Simulation summary

In₂Zn₂S₅ (P6₃mc)
functional: r²SCAN+rVV10 and r²SCAN
average electronic dielectric constant: 7.28